At the r2SCAN-D4//ωB97X-D3(BJ) level, gaseous AgI (name: silver monoiodide) (remark: includes a large, rough spin-orbit shift) shows a vertical ionisation energy (VIE) of 8.72 eV.